PBEsol predicts that Pb2ZrCGe2 in I-4m2 (remark: without LO-TO splitting) has a highest zone-center phonon frequency of 521 cm⁻¹. HSE06 gives NiZr2La in P4/mmm a density of states within about 0.2 eV of the Fermi level of 0.799 states/eV per atom and a mean Fermi velocity of 3.593 10⁵ m/s. r2SCAN+rVV10 gives PbMgCs2Se4 in I-42m a hole mass (harmonic mean over directions) of 0.635 m_e. rVV10 predicts that As4S7 in P-1 has a lowest optical phonon at the zone centre (negative if imaginary) of -88.32 cm⁻¹.